Crystal	Space group	Case	Method	Remark	Result
AlRhSr2	R3m, No. 160	-	r2SCAN+D3(BJ)-ATM+SOC	-	volume per atom 32.7 A^3/atom
Sr3TiSn2O9	P-3m1	-	AM05	-	hole effective mass (harmonic mean over directions) 1.055 m_0
InZnAgHf	P4mm, No. 99	-	HSE06 hybrid DFT	without LO-TO splitting	maximum zone-center phonon frequency (no LO-TO splitting) 173 cm^-1
ordered BaAl1.5Ga0.5Te4	P-42m, No. 111	-	PET-OMAD-S (machine-learned potential)	-	vt (polycrystal) 1.676 km s⁻¹; elastic Debye temperature θD 171.4 K
BeCu2SnSe2S2	C2	-	HSE06 hybrid DFT	-	average distance from Se to its 4 nearest neighbors 2.416 Å; average distance from S to its 4 nearest neighbors 2.308 Å
PtSi2	Fm-3m, No. 225	-	PET-OMat-S (machine-learned potential)	-	lowest optical-branch frequency at the BZ center (negative for an imaginary mode) 222.9 cm^-1
Zn2SnCdTe4	C2/m, No. 12	ε_biax = +3% in the (010) plane	DFT (PBEsol)	-	N(E) within ~0.2 eV of EF 0.191 states/eV per atom; energy relative to the unstrained structure 13.26 meV per atom; average in-plane stress (σxx + σyy)/2 (tensile > 0) 2.660 GPa
Ga2Ni5Fe	I4/mmm, No. 139	-	DFT (PBEsol)	-	magnetic moment 0.49 μB per atom